Computed values

r²SCAN run on PtCuSn₂ (P3̄m1) finished: D(E) averaged from about 0.2 eV below to about 0.2 eV above EF = 0.336 states/eV per atom, Fermi-surface average of vF = 9.807 10⁵ m/s
GGA-PBEsol run on TiSTe, free-standing 2D crystal (remark: doubtful) finished: D(E) averaged from about 0.2 eV below to about 0.2 eV above EF = 0.368 states/eV per atom